Relaxed structures from a DFT study of an As vacancy near the interface of pseudomorphic In0.5Ga0.5P on GaAs(001)

They can include metastable forms and reference structures, such as a clean host or a free molecule. Learned potentials proposed many of the starting structures, and made any amorphous part.

A periodic cell (As47Ga76In20P48, charge -2, net moment 1 μB), relaxed in HSE06:
191
Lattice="11.3359 0 0 0 11.3359 0 0 0 33.8213" pbc="T T T"
Ga 8.487 2.849 0.628
Ga 2.818 2.852 0.628
Ga 2.819 8.518 0.628
Ga 8.487 8.518 0.628
Ga 5.653 0.016 0.659
Ga 11.319 0.016 0.66
Ga 5.653 5.684 0.66
Ga 11.321 5.684 0.659
As 1.383 1.462 2.06
As 7.055 1.457 2.062
As 4.242 4.252 2.063
As 9.911 4.25 2.061
As 1.387 7.125 2.062
As 7.054 7.126 2.062
As 4.242 9.919 2.062
As 9.909 9.919 2.063
Ga 2.81 0.025 3.465
Ga 8.48 0.022 3.474
Ga 5.647 2.855 3.51
Ga 11.313 2.858 3.514
Ga 2.813 5.691 3.474
Ga 8.482 5.689 3.469
Ga 5.647 8.524 3.511
Ga 11.316 8.524 3.51
As 4.216 1.437 4.901
As 9.887 1.436 4.909
As 1.397 4.287 4.909
As 7.067 4.284 4.902
As 4.22 7.108 4.909
As 9.89 7.101 4.903
As 1.395 9.959 4.9
As 7.06 9.954 4.909
Ga 5.63 0.03 6.341
Ga 11.311 0.03 6.344
Ga 2.806 2.86 6.341
Ga 8.472 2.861 6.344
Ga 5.643 5.693 6.337
Ga 11.311 5.7 6.348
Ga 2.806 8.543 6.338
Ga 8.479 8.529 6.334
As 4.222 4.282 7.747
As 7.056 7.116 7.743
As 9.889 9.949 7.747
As 1.393 1.444 7.756
As 7.033 1.453 7.75
As 9.902 4.269 7.752
As 1.383 7.142 7.75
As 4.209 9.962 7.766
Ga 2.794 0.042 9.232
Ga 8.46 0.034 9.17
Ga 5.613 2.861 9.207
Ga 11.319 2.854 9.204
Ga 2.802 5.713 9.168
Ga 8.478 5.694 9.172
Ga 5.635 8.537 9.174
Ga 11.311 8.56 9.208
As 9.865 1.44 10.579
As 1.397 4.309 10.576
As 7.06 4.278 10.579
As 4.218 7.13 10.586
As 9.892 7.114 10.579
As 7.042 9.952 10.587
As 4.173 1.49 10.656
As 1.347 10 10.659
Ga 5.639 0.056 12.021
Ga 8.524 2.915 12.032
Ga 11.255 5.647 12.028
Ga 5.665 5.715 11.997
Ga 2.779 8.531 12.025
Ga 8.458 8.508 12.002
Ga 11.221 0.075 12.148
Ga 2.764 2.954 12.145
As 7.12 1.416 13.413
As 4.286 4.338 13.435
As 1.415 7.047 13.413
As 7.107 7.062 13.419
As 9.838 9.891 13.438
As 4.196 9.977 13.425
As 10.099 4.074 13.479
Ga 1.209 1.637 13.553
Ga 5.687 2.842 14.784
Ga 8.605 5.564 14.778
Ga 5.662 8.507 14.807
Ga 11.328 8.482 14.786
Ga 2.797 0.034 14.945
Ga 8.559 0.054 14.93
Ga 2.781 5.609 14.927
As 10.151 1.55 16.03
As 1.299 4 16.027
As 7.123 4.206 16.223
As 4.267 7.095 16.233
As 9.955 7.053 16.223
As 7.085 9.89 16.232
As 4.292 1.463 16.265
As 1.379 9.869 16.267
Ga 8.621 2.746 17.548
Ga 0.083 5.541 17.515
Ga 11.27 0.039 17.575
Ga 2.796 2.897 17.606
Ga 5.698 5.647 17.607
Ga 8.522 8.469 17.639
Ga 5.692 11.319 17.637
Ga 2.846 8.475 17.669
P 1.484 1.32 18.926
P 7.19 1.325 18.93
P 4.219 4.323 18.948
P 9.892 4.303 18.913
P 1.478 6.946 18.926
P 9.874 9.978 18.948
P 7.157 6.984 18.953
P 4.201 9.993 18.962
In 0.018 2.814 20.325
In 5.699 2.814 20.321
Ga 8.535 5.633 20.347
In 0.017 8.466 20.319
In 5.681 8.486 20.347
Ga 2.828 0.003 20.365
Ga 2.854 5.653 20.366
Ga 8.515 11.313 20.367
P 4.142 1.427 21.778
P 9.808 1.419 21.783
P 1.553 4.22 21.783
P 7.228 4.22 21.779
P 4.136 7.09 21.791
P 9.806 7.081 21.779
P 1.546 9.883 21.776
P 7.217 9.891 21.792
Ga 2.847 2.825 23.199
Ga 8.514 2.82 23.201
In 0.012 5.653 23.174
In 5.683 5.652 23.172
Ga 2.84 8.495 23.204
Ga 8.513 8.485 23.2
In 0.009 11.319 23.172
In 5.673 11.328 23.178
P 1.536 1.406 24.617
P 7.202 1.409 24.623
P 4.146 4.248 24.623
P 9.813 4.245 24.623
P 1.533 7.077 24.623
P 7.203 7.074 24.622
P 4.141 9.916 24.625
P 9.81 9.912 24.622
In 0.006 2.826 26.036
In 5.672 2.829 26.04
Ga 2.839 5.664 26.029
Ga 8.507 5.662 26.029
In 0.003 8.496 26.04
In 5.672 8.496 26.037
Ga 2.836 11.333 26.03
Ga 8.505 11.33 26.028
P 4.137 1.408 27.463
P 9.806 1.407 27.462
P 1.529 4.26 27.461
P 7.196 4.261 27.463
P 4.138 7.076 27.463
P 9.805 7.075 27.463
P 1.527 9.93 27.463
P 7.195 9.928 27.462
In 5.665 0.001 28.902
In 11.333 0.001 28.903
Ga 2.831 2.837 28.857
Ga 8.5 2.836 28.857
In 5.666 5.67 28.903
In 11.334 5.668 28.902
Ga 2.831 8.505 28.857
Ga 8.499 8.504 28.857
P 1.534 1.449 30.302
P 7.202 1.448 30.301
P 4.118 4.235 30.302
P 9.786 4.234 30.302
P 1.534 7.117 30.301
P 7.202 7.116 30.302
P 4.117 9.903 30.303
P 9.785 9.902 30.302
Ga 2.824 0.01 31.701
Ga 8.492 0.009 31.699
In 5.66 2.842 31.743
In 11.328 2.842 31.743
Ga 2.825 5.678 31.699
Ga 8.493 5.677 31.7
In 5.659 8.511 31.743
In 11.327 8.511 31.743
P 4.178 1.346 33.146
P 9.845 1.345 33.144
P 1.462 4.352 33.143
P 7.13 4.351 33.145
P 4.178 7.013 33.145
P 9.846 7.013 33.145
P 1.461 10.02 33.145
P 7.13 10.019 33.144

A periodic cell (As95Ga152In40P96, charge +3), relaxed in HSE06:
383
Lattice="11.3359 11.3359 0 -11.3359 11.3359 0 0 0 33.8213" pbc="T T T"
Ga -0.001 0 0.632
Ga -2.835 2.835 0.6
Ga 2.834 2.835 0.599
Ga -5.669 5.669 0.634
Ga -0.001 5.669 0.633
Ga 5.668 5.669 0.632
Ga -8.502 8.502 0.6
Ga -2.835 8.503 0.601
Ga 2.833 8.504 0.601
Ga 8.501 8.502 0.6
Ga -5.668 11.336 0.633
Ga -0.001 11.336 0.634
Ga 5.666 11.337 0.633
Ga -2.834 14.17 0.6
Ga 2.834 14.171 0.602
Ga 0 17.003 0.633
As 1.405 1.439 2.037
As -1.408 4.232 2.039
As -4.263 7.107 2.039
As 1.404 7.109 2.038
As 7.074 7.107 2.038
As -7.074 9.897 2.038
As -1.408 9.898 2.04
As 4.26 9.899 2.039
As -4.261 12.773 2.038
As 1.405 12.775 2.039
As 7.072 12.777 2.038
As -7.075 15.567 2.038
As -1.406 15.565 2.039
As 4.262 15.567 2.04
As 1.407 18.441 2.038
As -1.407 21.234 2.038
Ga -2.836 5.67 3.426
Ga 2.835 5.673 3.42
Ga -8.503 11.337 3.42
Ga -2.834 11.337 3.427
Ga 2.832 11.338 3.425
Ga 8.497 11.335 3.42
Ga -2.834 17.005 3.422
Ga 2.833 17.004 3.427
Ga -0.001 2.835 3.463
Ga -5.668 8.502 3.469
Ga -0.001 8.503 3.47
Ga 5.667 8.503 3.465
Ga -5.665 14.172 3.463
Ga 0 14.17 3.468
Ga 5.667 14.171 3.469
Ga -0.002 19.835 3.463
As -4.249 4.263 4.873
As 1.419 4.264 4.865
As -1.426 7.08 4.873
As 4.244 7.079 4.869
As -9.913 9.924 4.865
As -4.246 9.925 4.873
As 1.419 9.931 4.871
As 7.088 9.929 4.869
As -7.087 12.744 4.865
As -1.421 12.744 4.871
As 4.243 12.748 4.871
As 9.909 12.748 4.865
As -4.245 15.595 4.869
As 1.423 15.594 4.871
As -1.422 18.412 4.869
As 4.248 18.413 4.873
Ga -2.837 2.835 6.273
Ga 2.844 2.847 6.257
Ga -5.67 5.669 6.289
Ga -0.001 5.671 6.277
Ga 5.673 5.675 6.274
Ga -8.503 8.501 6.274
Ga -2.835 8.504 6.286
Ga 2.837 8.511 6.273
Ga 8.495 8.497 6.27
Ga -5.667 11.337 6.277
Ga 0 11.338 6.286
Ga 5.659 11.333 6.277
Ga 11.324 11.326 6.26
Ga -2.828 14.175 6.274
Ga 2.832 14.17 6.282
Ga -0.005 16.998 6.277
As 1.415 1.42 7.672
As -1.424 4.257 7.706
As 4.253 4.253 7.702
As -4.253 7.088 7.715
As 1.405 7.102 7.698
As 7.084 7.087 7.706
As -7.08 9.913 7.707
As -1.418 9.919 7.711
As 4.248 9.921 7.709
As 9.916 9.916 7.702
As -4.24 12.746 7.699
As 1.415 12.755 7.707
As 7.069 12.766 7.698
As -1.414 15.583 7.709
As 4.25 15.587 7.711
As 1.425 18.411 7.699
Ga 0.009 2.825 9.067
Ga -2.838 5.671 9.128
Ga 2.852 5.709 9.085
Ga -5.668 8.502 9.129
Ga 0.001 8.515 9.127
Ga 5.667 8.504 9.11
Ga -8.514 11.348 9.069
Ga -2.825 11.34 9.127
Ga 2.83 11.34 9.119
Ga 8.462 11.319 9.085
Ga -5.632 14.189 9.087
Ga 0.003 14.167 9.12
Ga 5.655 14.169 9.127
Ga -2.833 17.003 9.109
Ga 2.83 16.995 9.127
Ga -0.019 19.802 9.088
As -1.452 1.464 10.519
As 1.372 4.287 10.518
As -7.083 7.083 10.55
As -1.422 7.095 10.549
As -9.879 9.888 10.523
As -4.248 9.916 10.55
As 1.414 9.927 10.549
As -7.054 12.715 10.522
As -1.409 12.754 10.55
As 4.242 12.757 10.549
As -4.243 15.586 10.55
As 1.417 15.578 10.55
As 7.076 15.59 10.548
As 4.252 7.096 10.55
As 7.075 9.918 10.551
As -1.416 18.414 10.55
Ga 3.143 3.152 11.657
Ga 11.021 11.029 11.655
Ga 5.7 5.7 11.945
Ga 8.472 8.472 11.95
Ga 0.01 5.729 11.982
Ga -2.826 8.514 11.98
Ga 2.84 8.527 11.96
Ga -5.612 11.35 11.986
Ga 0.005 11.342 11.972
Ga 5.644 11.33 11.957
Ga -2.811 14.177 11.961
Ga 2.827 14.165 11.976
Ga 8.441 14.16 11.986
Ga -0.007 16.981 11.958
Ga 5.656 16.996 11.976
Ga 2.82 19.782 11.99
As -1.459 4.296 13.352
As 4.277 4.29 13.435
As -4.25 7.08 13.382
As 1.422 7.117 13.396
As -7.066 9.902 13.36
As -1.418 9.933 13.396
As 4.24 9.933 13.399
As 9.886 9.898 13.436
As -4.208 12.745 13.398
As 1.421 12.746 13.398
As 7.05 12.745 13.396
As -1.418 15.591 13.399
As 4.24 15.591 13.396
As -4.246 18.414 13.413
As 1.422 18.374 13.398
Ga 2.823 5.729 14.826
Ga -5.642 8.475 14.826
Ga -0.007 8.525 14.813
Ga 5.658 8.512 14.797
Ga 2.828 11.342 14.843
Ga 8.442 11.347 14.827
Ga -5.612 14.158 14.786
Ga 0.004 14.165 14.801
Ga 5.644 14.176 14.814
Ga -2.825 16.995 14.839
Ga 0.012 19.782 14.787
Ga -2.869 5.702 14.868
Ga -2.811 11.33 14.857
Ga 2.839 16.981 14.858
Ga -0.314 3.149 15.108
Ga -8.186 11.02 15.165
As -7.074 7.097 16.244
As -1.407 7.115 16.241
As 4.264 7.112 16.243
As -4.253 9.897 16.243
As 1.407 9.906 16.243
As 7.068 9.895 16.243
As -1.399 12.776 16.244
As 4.253 12.773 16.243
As -4.258 15.568 16.243
As 1.404 15.558 16.244
As 7.066 15.565 16.242
As -1.409 18.437 16.243
As 1.452 4.258 16.264
As 9.897 12.729 16.267
As -7.04 12.812 16.27
As 1.369 21.196 16.273
Ga 5.668 5.669 17.648
Ga -0.016 5.702 17.684
Ga -2.833 8.502 17.7
Ga 2.83 8.512 17.683
Ga 8.501 8.501 17.68
Ga -11.322 11.344 17.703
Ga -5.631 11.315 17.691
Ga 0.003 11.339 17.657
Ga 5.657 11.34 17.65
Ga -8.51 14.156 17.739
Ga -2.825 14.167 17.683
Ga 2.831 14.167 17.69
Ga 8.465 14.186 17.72
Ga 0.002 16.994 17.65
Ga 5.667 17.002 17.667
Ga 2.854 19.798 17.727
P -1.474 4.334 18.979
P 4.196 4.335 18.976
P -4.194 7.001 18.977
P 1.479 7.01 18.982
P -7.138 9.998 18.984
P -1.472 10.004 18.975
P 4.194 10.002 18.973
P 9.861 10 18.975
P -9.862 12.669 19.006
P -4.185 12.677 18.985
P 1.473 12.67 18.977
P 7.131 12.664 18.983
P -1.474 15.67 18.972
P 4.192 15.668 18.976
P -4.196 18.338 18.968
P 1.465 18.326 18.986
In -0.01 2.844 20.415
Ga -2.839 5.672 20.431
Ga 2.833 5.669 20.428
In -5.661 8.494 20.405
In -0.003 8.508 20.398
In 5.667 8.502 20.387
Ga -8.491 11.325 20.446
Ga -2.827 11.332 20.429
Ga 2.833 11.337 20.419
Ga 8.5 11.337 20.428
In -5.666 14.171 20.4
In 0 14.169 20.39
In 5.66 14.173 20.4
Ga -2.834 17.004 20.416
Ga 2.838 16.996 20.43
In -0.001 19.836 20.399
P -4.126 4.232 21.812
P 1.545 4.236 21.817
P -1.542 7.103 21.813
P 4.127 7.103 21.808
P -9.795 9.897 21.817
P -4.123 9.902 21.814
P 1.545 9.902 21.811
P 7.21 9.899 21.808
P -7.207 12.772 21.817
P -1.541 12.773 21.811
P 4.123 12.768 21.812
P 9.79 12.768 21.817
P -4.124 15.573 21.809
P 1.54 15.566 21.812
P -1.546 18.437 21.809
P 4.124 18.437 21.814
In 0 0 23.224
In -5.668 5.667 23.221
In -0.001 5.671 23.223
In 5.668 5.669 23.218
Ga 2.834 8.502 23.249
Ga 8.501 8.501 23.25
In -5.664 11.334 23.224
In 0.001 11.337 23.217
In 5.668 11.335 23.217
Ga -2.834 14.17 23.249
In -0.001 17.003 23.216
Ga -2.837 2.835 23.255
Ga 2.834 2.834 23.257
Ga -2.833 8.502 23.254
Ga 2.833 14.168 23.251
Ga 2.835 19.834 23.256
P -1.53 4.255 24.643
P 4.139 4.257 24.642
P -4.138 7.08 24.643
P 1.531 7.082 24.643
P -7.198 9.923 24.643
P -1.529 9.924 24.641
P 4.139 9.922 24.64
P 9.805 9.922 24.642
P -9.807 12.748 24.645
P 1.529 12.748 24.642
P 7.196 12.747 24.642
P -4.137 12.75 24.643
P -1.531 15.592 24.64
P 4.137 15.59 24.642
P -4.139 18.417 24.642
P 1.527 18.415 24.643
In -0.001 2.835 26.065
Ga -2.834 5.668 26.063
Ga 2.834 5.669 26.063
In -5.668 8.501 26.064
In 0 8.503 26.063
In 5.668 8.502 26.063
Ga -8.502 11.335 26.064
Ga -2.833 11.336 26.062
Ga 2.834 11.336 26.061
Ga 8.501 11.336 26.063
In -5.668 14.171 26.064
In -0.001 14.17 26.062
In 5.667 14.169 26.064
Ga -2.834 17.004 26.061
Ga 2.833 17.003 26.062
In -0.001 19.837 26.064
P -4.139 4.257 27.472
P 1.53 4.258 27.473
P -1.529 7.079 27.472
P 4.138 7.079 27.473
P -9.807 9.925 27.473
P -4.138 9.926 27.472
P 1.53 9.925 27.472
P 7.197 9.925 27.473
P -7.198 12.747 27.473
P -1.53 12.747 27.472
P 4.138 12.746 27.472
P 9.806 12.747 27.473
P -4.138 15.594 27.473
P 1.529 15.593 27.472
P -1.531 18.414 27.473
P 4.138 18.414 27.472
In -0.001 0 28.908
Ga -2.835 2.834 28.872
Ga 2.834 2.834 28.872
In -5.668 5.668 28.907
In 0 5.669 28.908
In 5.668 5.669 28.908
Ga -8.502 8.502 28.872
Ga -2.834 8.502 28.871
Ga 2.834 8.503 28.872
Ga 8.501 8.502 28.872
In -5.668 11.336 28.907
In 0 11.336 28.907
In 5.667 11.336 28.908
Ga -2.834 14.17 28.872
Ga 2.833 14.17 28.871
In -0.001 17.004 28.907
P -1.543 4.232 30.301
P 4.125 4.232 30.302
P -4.126 7.104 30.301
P 1.542 7.105 30.302
P -7.211 9.9 30.301
P -1.543 9.9 30.301
P 4.125 9.9 30.302
P 9.793 9.9 30.302
P -9.794 12.772 30.301
P -4.126 12.772 30.301
P 1.542 12.772 30.301
P 7.21 12.773 30.301
P -1.543 15.568 30.302
P 4.125 15.568 30.301
P -4.126 18.441 30.302
P 1.542 18.44 30.301
In -0.001 2.835 31.727
Ga -2.835 5.669 31.695
Ga 2.834 5.669 31.696
In -5.668 8.502 31.727
In 0 8.503 31.728
In 5.667 8.503 31.728
Ga -8.502 11.336 31.695
Ga -2.834 11.336 31.695
Ga 2.833 11.337 31.696
Ga 8.501 11.337 31.695
In -5.668 14.17 31.727
In 0 14.17 31.728
In 5.667 14.171 31.728
Ga -2.834 17.004 31.696
Ga 2.834 17.004 31.695
In -0.001 19.838 31.727
P -4.195 4.336 33.134
P 1.473 4.335 33.134
P -1.475 7.002 33.134
P 4.193 7.002 33.135
P -9.863 10.003 33.134
P -4.195 10.003 33.134
P 1.472 10.004 33.134
P 7.141 10.004 33.135
P -7.142 12.67 33.134
P -1.474 12.669 33.134
P 4.194 12.67 33.134
P 9.862 12.67 33.134
P -4.195 15.671 33.134
P 1.473 15.671 33.134
P -1.474 18.337 33.134
P 4.194 18.337 33.134

A periodic cell (As95Ga152In40P96, charge +2, net moment 1 μB), relaxed in HSE06:
383
Lattice="11.3359 11.3359 0 -11.3359 11.3359 0 0 0 33.8213" pbc="T T T"
Ga -0.002 0.001 0.636
Ga -2.836 2.836 0.604
Ga 2.833 2.836 0.603
Ga -5.67 5.67 0.638
Ga -0.002 5.67 0.637
Ga 5.667 5.67 0.637
Ga -8.504 8.503 0.604
Ga -2.836 8.504 0.606
Ga 2.833 8.504 0.605
Ga 8.5 8.503 0.604
Ga -5.669 11.338 0.637
Ga -0.001 11.338 0.639
Ga 5.666 11.337 0.638
Ga -2.835 14.172 0.605
Ga 2.832 14.171 0.607
Ga -0.002 17.004 0.637
As 1.404 1.44 2.041
As -1.409 4.233 2.043
As -4.264 7.109 2.044
As 1.403 7.109 2.042
As 7.072 7.108 2.043
As -7.076 9.899 2.042
As -1.409 9.9 2.045
As 4.26 9.9 2.044
As -4.263 12.775 2.042
As 1.404 12.777 2.046
As 7.071 12.777 2.042
As -7.076 15.568 2.042
As -1.408 15.567 2.044
As 4.26 15.568 2.045
As 1.405 18.443 2.042
As -1.408 21.236 2.042
Ga -2.837 5.671 3.433
Ga 2.833 5.673 3.428
Ga -8.504 11.338 3.428
Ga -2.836 11.339 3.435
Ga 2.832 11.338 3.434
Ga 8.497 11.337 3.428
Ga -2.836 17.006 3.432
Ga 2.831 17.006 3.435
Ga -0.002 2.837 3.471
Ga -5.67 8.505 3.476
Ga -0.002 8.504 3.476
Ga 5.666 8.504 3.474
Ga -5.667 14.173 3.471
Ga -0.003 14.173 3.478
Ga 5.666 14.172 3.476
Ga -0.003 19.837 3.471
As -4.25 4.264 4.879
As 1.418 4.265 4.872
As -1.427 7.081 4.879
As 4.243 7.08 4.876
As -9.915 9.927 4.872
As -4.248 9.929 4.88
As 1.418 9.93 4.878
As 7.088 9.93 4.876
As -7.09 12.746 4.872
As -1.425 12.747 4.88
As 4.243 12.749 4.878
As 9.908 12.749 4.872
As -4.248 15.596 4.876
As 1.421 15.598 4.88
As -1.423 18.415 4.876
As 4.244 18.416 4.88
Ga -2.838 2.837 6.285
Ga 2.839 2.844 6.271
Ga -5.671 5.671 6.296
Ga -0.003 5.672 6.288
Ga 5.669 5.673 6.286
Ga -8.506 8.505 6.286
Ga -2.837 8.506 6.293
Ga 2.834 8.508 6.285
Ga 8.497 8.501 6.282
Ga -5.67 11.34 6.29
Ga -0.002 11.339 6.295
Ga 5.663 11.336 6.289
Ga 11.326 11.331 6.275
Ga -2.835 14.175 6.288
Ga 2.831 14.172 6.291
Ga -0.004 17.005 6.292
As 1.414 1.422 7.688
As -1.425 4.258 7.714
As 4.248 4.252 7.711
As -4.256 7.091 7.719
As 1.407 7.097 7.711
As 7.083 7.088 7.712
As -7.085 9.918 7.716
As -1.42 9.921 7.717
As 4.249 9.921 7.715
As 9.917 9.921 7.711
As -4.252 12.752 7.716
As 1.415 12.756 7.714
As 7.075 12.764 7.711
As -1.416 15.586 7.715
As 4.249 15.589 7.717
As 1.419 18.423 7.716
Ga 0.005 2.83 9.09
Ga -2.84 5.674 9.136
Ga 2.846 5.695 9.109
Ga -5.67 8.504 9.136
Ga -0.001 8.512 9.135
Ga 5.667 8.504 9.122
Ga -8.515 11.349 9.095
Ga -2.831 11.34 9.135
Ga 2.831 11.339 9.129
Ga 8.477 11.324 9.11
Ga -5.654 14.188 9.117
Ga 0.001 14.169 9.127
Ga 5.658 14.171 9.135
Ga -2.835 17.005 9.121
Ga 2.83 17 9.135
Ga -0.017 19.825 9.117
As -1.445 1.463 10.537
As 1.372 4.28 10.535
As -7.086 7.087 10.556
As -1.423 7.096 10.554
As 4.25 7.095 10.556
As -9.891 9.912 10.551
As -4.253 9.919 10.556
As 1.415 9.924 10.555
As 7.077 9.92 10.556
As -7.079 12.726 10.551
As -1.411 12.754 10.554
As 4.246 12.756 10.555
As -4.247 15.586 10.556
As 1.417 15.58 10.554
As 7.075 15.592 10.554
As -1.417 18.418 10.556
Ga 3.024 3.058 11.781
Ga 11.116 11.148 11.781
Ga -0.012 5.706 11.99
Ga 5.686 5.688 11.954
Ga -2.833 8.51 11.984
Ga 2.834 8.516 11.972
Ga 8.483 8.485 11.958
Ga -5.632 11.347 11.988
Ga 0.003 11.339 11.975
Ga 5.654 11.336 11.969
Ga -2.818 14.174 11.968
Ga 2.83 14.167 11.979
Ga 8.465 14.182 11.993
Ga -0.004 16.988 11.965
Ga 5.66 17.002 11.98
Ga 2.823 19.801 11.991
As -1.419 4.256 13.38
As 4.266 4.284 13.436
As -4.242 7.072 13.392
As 1.422 7.096 13.396
As -7.082 9.918 13.372
As -1.418 9.929 13.397
As 4.243 9.93 13.398
As 9.89 9.907 13.437
As -4.218 12.745 13.398
As 1.422 12.745 13.398
As 7.072 12.745 13.397
As -1.419 15.592 13.399
As 4.244 15.591 13.397
As -4.246 18.414 13.408
As 1.422 18.385 13.398
Ga -0.036 2.87 14.831
Ga 2.82 5.703 14.847
Ga -5.651 8.484 14.819
Ga -0.001 8.513 14.806
Ga 5.662 8.509 14.796
Ga 2.831 11.339 14.841
Ga 8.467 11.35 14.847
Ga -5.627 14.161 14.788
Ga 0.004 14.166 14.799
Ga 5.657 14.171 14.806
Ga -2.828 16.998 14.838
Ga 0.008 19.796 14.789
Ga -2.836 5.669 14.856
Ga -2.816 11.33 14.851
Ga 2.839 16.986 14.851
Ga -8.302 11.134 15.066
As -1.4 1.42 16.227
As 1.426 4.223 16.227
As -7.073 7.098 16.239
As -1.403 7.106 16.234
As 4.265 7.112 16.239
As -4.254 9.896 16.238
As 1.408 9.901 16.238
As 7.069 9.895 16.239
As -1.4 12.774 16.24
As 4.258 12.772 16.238
As -4.259 15.568 16.239
As 1.406 15.559 16.24
As 7.074 15.562 16.234
As -1.409 18.438 16.24
As -7.052 12.81 16.258
As 1.37 21.208 16.261
Ga -0.01 5.668 17.646
Ga 5.667 5.669 17.643
Ga 0.004 11.335 17.649
Ga 5.663 11.338 17.645
Ga 0.003 16.997 17.643
Ga -0.007 0.012 17.672
Ga -2.835 2.844 17.68
Ga 2.821 2.84 17.706
Ga -5.663 5.663 17.653
Ga -2.829 8.496 17.685
Ga 2.832 8.507 17.678
Ga 8.5 8.503 17.677
Ga -5.645 11.318 17.668
Ga -2.827 14.166 17.676
Ga 2.835 14.166 17.682
Ga 2.852 19.812 17.704
P -1.469 4.33 18.968
P 4.196 4.335 18.97
P -4.192 6.999 18.97
P 1.477 6.995 18.961
P -7.14 10 18.974
P -1.471 9.999 18.968
P 4.195 10.001 18.969
P 9.861 10 18.97
P -9.861 12.668 18.981
P -4.19 12.672 18.974
P 1.475 12.668 18.971
P 7.148 12.667 18.961
P -1.473 15.669 18.967
P 4.197 15.667 18.969
P -4.194 18.337 18.965
P 1.47 18.331 18.975
In -0.002 2.836 20.394
Ga -2.833 5.667 20.415
Ga 2.833 5.668 20.415
In -5.662 8.496 20.389
In 0.002 8.496 20.379
In 5.668 8.501 20.38
Ga -8.499 11.332 20.426
Ga -2.828 11.33 20.416
Ga 2.835 11.335 20.412
Ga 8.501 11.337 20.415
In -5.668 14.169 20.387
In 0.001 14.168 20.38
In 5.673 14.167 20.379
Ga -2.834 17.003 20.409
Ga 2.839 16.997 20.417
In 0 19.837 20.387
P -4.124 4.23 21.804
P 1.544 4.233 21.807
P -1.54 7.101 21.804
P 4.126 7.103 21.803
P -9.793 9.898 21.809
P -4.123 9.899 21.807
P 1.544 9.897 21.801
P 7.21 9.899 21.802
P -7.208 12.77 21.809
P -1.541 12.77 21.803
P 4.128 12.77 21.802
P 9.792 12.769 21.808
P -4.124 15.569 21.803
P 1.543 15.566 21.805
P -1.544 18.437 21.803
P 4.126 18.437 21.806
In 0 -0.001 23.213
Ga -2.834 2.834 23.245
Ga 2.835 2.833 23.245
In -5.665 5.666 23.209
In 0 5.668 23.212
In 5.668 5.667 23.207
Ga -8.5 8.499 23.245
Ga -2.831 8.499 23.243
Ga 2.834 8.501 23.241
Ga 8.502 8.502 23.241
In -5.665 11.333 23.212
In 0.002 11.333 23.205
In 5.668 11.335 23.207
Ga -2.833 14.168 23.241
Ga 2.836 14.168 23.241
In 0.001 17.003 23.207
P -1.529 4.255 24.638
P 4.14 4.256 24.637
P -4.137 7.079 24.637
P 1.531 7.08 24.637
P -7.197 9.923 24.637
P -1.528 9.923 24.636
P 4.139 9.923 24.636
P 9.805 9.922 24.637
P -9.806 12.748 24.638
P -4.137 12.748 24.637
P 1.53 12.746 24.634
P 7.197 12.747 24.637
P -1.53 15.591 24.635
P 4.139 15.591 24.636
P -4.139 18.416 24.635
P 1.529 18.415 24.637
In 0 2.834 26.059
Ga -2.833 5.667 26.058
Ga 2.835 5.668 26.056
In -5.667 8.501 26.057
In 0 8.502 26.057
In 5.668 8.501 26.056
Ga -8.502 11.335 26.057
Ga -2.833 11.335 26.056
Ga 2.834 11.336 26.055
Ga 8.502 11.336 26.056
In -5.667 14.169 26.058
In 0.001 14.169 26.054
In 5.668 14.17 26.056
Ga -2.834 17.003 26.054
Ga 2.834 17.003 26.056
In 0 19.837 26.057
P -4.139 4.256 27.469
P 1.53 4.258 27.47
P -1.529 7.08 27.47
P 4.139 7.079 27.469
P -9.807 9.925 27.469
P -4.138 9.925 27.469
P 1.53 9.925 27.469
P 7.197 9.925 27.469
P -7.198 12.747 27.469
P -1.529 12.747 27.468
P 4.138 12.747 27.468
P 9.806 12.747 27.47
P -4.139 15.593 27.469
P 1.529 15.592 27.468
P -1.53 18.414 27.468
P 4.138 18.415 27.469
In -0.001 0 28.905
Ga -2.835 2.834 28.87
Ga 2.834 2.834 28.869
In -5.668 5.668 28.904
In 0 5.669 28.905
In 5.668 5.668 28.905
Ga -8.503 8.502 28.869
Ga -2.834 8.502 28.869
Ga 2.834 8.503 28.869
Ga 8.502 8.502 28.869
In -5.668 11.336 28.904
In 0 11.336 28.903
In 5.668 11.336 28.904
Ga -2.834 14.17 28.868
Ga 2.833 14.17 28.868
In -0.001 17.003 28.903
P -1.543 4.233 30.301
P 4.125 4.233 30.301
P -4.127 7.105 30.3
P 1.542 7.106 30.301
P -7.212 9.901 30.3
P -1.543 9.901 30.3
P 4.125 9.901 30.301
P 9.792 9.9 30.301
P -9.794 12.773 30.301
P -4.126 12.773 30.3
P 1.542 12.772 30.3
P 7.209 12.773 30.301
P -1.543 15.568 30.3
P 4.124 15.569 30.3
P -4.126 18.441 30.301
P 1.541 18.44 30.3
In -0.001 2.835 31.728
Ga -2.835 5.67 31.697
Ga 2.833 5.67 31.697
In -5.669 8.503 31.728
In -0.001 8.504 31.729
In 5.667 8.503 31.728
Ga -8.503 11.337 31.696
Ga -2.834 11.337 31.696
Ga 2.833 11.337 31.697
Ga 8.5 11.337 31.696
In -5.668 14.171 31.728
In 0 14.17 31.728
In 5.666 14.171 31.728
Ga -2.835 17.004 31.696
Ga 2.833 17.004 31.696
In -0.001 19.838 31.728
P -4.197 4.337 33.136
P 1.472 4.337 33.135
P -1.475 7.004 33.136
P 4.193 7.003 33.136
P -9.864 10.004 33.135
P -4.196 10.004 33.135
P 1.472 10.005 33.136
P 7.14 10.004 33.136
P -7.143 12.671 33.135
P -1.474 12.671 33.136
P 4.192 12.671 33.136
P 9.861 12.671 33.135
P -4.195 15.672 33.135
P 1.472 15.671 33.136
P -1.475 18.338 33.136
P 4.193 18.339 33.135
